| Crystal | System | Theory | Remark | Segregation energy at the most favorable site relative to the corresponding bulk NiAl site, negative if segregating [eV] |
|---|---|---|---|---|
| CsCl-type NiAl Σ3 (112)[1-10] symmetric tilt boundary with Ta replacing Ni | 1.24 solute atoms per nm² | RPBE | not checked against measurements | -0.82 |